According to DFT-r2SCAN, 2H-LiTaS2 (P63/mmc) has a magnetic moment per atom of 0.00 μB per atom.
According to DFT-r2SCAN, TiNi5Pt5ZnAl8 (I-4m2) has a magnetic moment per atom of 0.00 μB per atom.
According to DFT-r2SCAN, tetragonal Nb2 O6 Ta1 (P-42_1m) (remark: the magnetic order is undecided) has a magnetic moment per atom of 0.00 μB per atom.
At the DFT-HSE06 level, tetragonal La2 O4 Zn1 (P4_2/ncm) shows a magnetic moment per atom of 0.00 μB per atom.
At the DFT-r2SCAN level, Ba8Sr7Pb(O2)16 (P1) shows a magnetic moment per atom of 0.00 μB per atom.
At the r²SCAN+rVV10 level, trigonal Cs1 Lu1 Te4 Zn2 (P-3m1) shows a magnetic moment per atom of 0.00 μB per atom.
At the DFT-r2SCAN level, tetragonal Be2 Ge1 N4 Si1 (I-42m) shows a magnetic moment per atom of 0.00 μB per atom.
According to DFT-r2SCAN, trigonal C1 Se2 V2 (P-3m1) (remark: the magnetic order is undecided) has a magnetic moment per atom of 0.00 μB per atom.
At the r²SCANh level, tetragonal Cu15 S32 Sn8 Tl1 Zn8 (P-4) shows a magnetic moment per atom of 0.00 μB per atom.
According to DFT-r2SCAN, L21 HfMnRh2 has a magnetic moment per atom of 1.21 μB per atom.
According to DFT-r2SCAN, Zn2NCl (Pna21) has a magnetic moment per atom of 0.00 μB per atom.
According to vdW-DF-cx, orthorhombic S1 Si1 (Cmcm) has a magnetic moment per atom of 0.00 μB per atom.
According to DFT-r2SCAN, Sr3Ge2As4 (C2/c) has a magnetic moment per atom of 0.00 μB per atom.
According to DFT-r2SCAN, TlReO4 (I41/amd) has a magnetic moment per atom of 0.00 μB per atom.
At the DFT-r2SCAN level, orthorhombic Hf1 O4 Ti1 (Pca2_1) shows a magnetic moment per atom of 0.00 μB per atom.
According to DFT-r2SCAN, tetragonal Al4 C4 Si1 (I-42m) has a magnetic moment per atom of 0.00 μB per atom.
According to DFT-r2SCAN, Na2Lu4Si9ON16 (Cm) has a magnetic moment per atom of 0.00 μB per atom.
According to r²SCAN+rVV10, cubic In2 Pd1 Rh1 (Fm-3m) has a magnetic moment per atom of 0.00 μB per atom.
At the r²SCAN+U level, rhombohedral Ni15 O56 Pb1 Y16 (R-3m) shows a magnetic moment per atom of 0.00 μB per atom.
At the r²SCAN+U level, monoclinic Cr2 Hg1 O7 (P2_1) shows a magnetic moment per atom of 0.00 μB per atom.
At the r²SCANh level, NaAg16Hg6RuSi8O32 (C2) (remark: the magnetic order is undecided) shows a magnetic moment per atom of 0.05 μB per atom.
According to DFT-r2SCAN, rhombohedral Cr1 O2 Pd1 (R-3m) has a magnetic moment per atom of 0.00 μB per atom.
According to DFT-PBEsol, hexagonal Al17 C18 W1 Zr36 (P-6m2) has a magnetic moment per atom of 0.00 μB per atom.
At the DFT-r2SCAN level, monoclinic S9 Sr4 Ta2 (P2/c) shows a magnetic moment per atom of 0.00 μB per atom.
At the DFT-r2SCAN level, triclinic Bi1 O56 P16 Tl31 (P1) shows a magnetic moment per atom of 0.00 μB per atom.
At the r²SCAN+rVV10 level, cubic Ac1 Te1 (Fm-3m) shows a magnetic moment per atom of 0.00 μB per atom.
According to HSEsol, tetragonal Cd18 Ra1 Se36 Zn17 (P-4m2) has a magnetic moment per atom of 0.00 μB per atom.
According to r²SCAN+rVV10, orthorhombic Rh1 Te2 (Pnma) has a magnetic moment per atom of 0.00 μB per atom.
At the r²SCAN+rVV10 level, monoclinic Cs2 Hf1 Te3 (P2_1/c) shows a magnetic moment per atom of 0.00 μB per atom.
According to DFT-r2SCAN, monoclinic HfO2 has a magnetic moment per atom of 0.00 μB per atom.
At the r²SCAN+rVV10 level, rhombohedral Pa1 Rb1 Sb2 (R-3m) shows a magnetic moment per atom of 0.00 μB per atom.
According to DFT-r2SCAN, tetragonal Ag1 F2 H1 (I4/mcm) has a magnetic moment per atom of 0.00 μB per atom.